[r2SCAN] tetragonal ordered YSc0.5In0.5N2 (I4/mmm, no. 139), neutral indium vacancy, 32-atom supercell (remark: doubtful: the moment doesn't fit the electron count, so bands are partly filled on this k-mesh): net spin magnetic moment per cell = 2.259 μB, maximum site-projected spin moment = 0.273 μB
[r2SCAN] rhombohedral Li2TaSbO6 (R3, no. 146), titanium on the tantalum site, 1/4 substitution: net spin magnetic moment per cell = 0.999 μB, maximum site-projected spin moment = 0.190 μB